Q: What does HSE06 on r²SCAN geometries give for an O atom (bonded to 2 In and 1 Ga; 3.80 Å from the defect) at an O vacancy (charge 0; the missing O was bonded to 3 In; nearest metals In at 1.7 Å, In at 1.8 Å, In at 2.1 Å, Zn at 3.1 Å and In at 3.2 Å) in amorphous form of InGaZnO₄ (remark: such values missed their lab check; a learned potential made the glass)?
A: The quadrupole coupling C_Q of ¹⁷O is 5.83 MHz.